Task: estimate the MGGAC result for the CaY$_3$(10$\bar{1}$1) surface (space group P6$_3$/mmc) (t$_{film}$ = 8.5 Å).
Answer: density of electronic states g(E) within roughly 0.2 eV on either side of the Fermi level 1.865 states/eV per atom

Q: What does GGA-PBEsol give for the (100) surface of EuCoGe3 (space group I4mm) (6.4 Å film) (remark: doubtful)?
A: The density of electronic states g(E) within roughly 0.2 eV on either side of the Fermi level is 1.391 states/eV per atom and the DOS spin polarization near E$_F$ is 53.31 %.

Task: estimate the OFR2 result for SrMgLaIn (space group F-43m).
Answer: density of electronic states g(E) within roughly 0.2 eV on either side of the Fermi level 0.666 states/eV per atom and mean carrier speed at the Fermi energy 3.368 10⁵ m/s

Q: What does DFT-LDA give for the MgMnGe(100) surface (space group P4/nmm) (t$_{film}$ = 9.6 Å)?
A: The density of electronic states g(E) within roughly 0.2 eV on either side of the Fermi level is 0.721 states/eV per atom, the DOS spin polarization near E$_F$ is -7.88 % and the maximum spin magnetic moment on a single atom is 2.471 Bohr magnetons.